Computed values

Crystal; Symmetry; Theory; Mean surface energy of the equilibrium shape, from slabs that a learned potential relaxed and DFT didn't [J/m²]; Share of the equilibrium shape on its main form of face, from slabs that a learned potential relaxed and DFT didn't [%]; Flatness of the equilibrium shape, from slabs that a learned potential relaxed and DFT didn't; Elongation of the equilibrium shape, from slabs that a learned potential relaxed and DFT didn't; Sphericity of the equilibrium shape, from slabs that a learned potential relaxed and DFT didn't
triclinic Cr8O21; P-1; a learned potential, on slabs that it relaxed and DFT didn't; 0.43; 31; 1.44; 1.11; 0.88